Simulation summary

## Ga dangling bond (backed by three N) with Si in place of the Ga near the interface of Al2O3 on Al0.25Ga0.75N(0001), 0.8 Å into the Al0.25Ga0.75N from interface 1, the Ga face, (0001), of Al0.25Ga0.75N against Al2O3
HSE06 results
remark: one site in one model; shallow levels aren't counted; the defect moves or rebonds away from this site; its depth differs with its charge
stable charge with the Fermi level at the VBM of Al0.25Ga0.75N: 2 e
stable charge with the Fermi level at the CBM of Al0.25Ga0.75N: 0.00 e

## near-interface N dangling bond back-bonded to two Si and one Ga for Si3N4 on polar Al0.25Ga0.75N faces, 1.1 Å into the amorphous Si3N4 from interface 1, the metal face, (0001), of Al0.25Ga0.75N against Si3N4
TASK results
remark: one site in one model; shallow levels aren't counted
stable charge with the Fermi level at the VBM of Al0.25Ga0.75N: 1 e
stable charge with the Fermi level at the CBM of Al0.25Ga0.75N: -1 e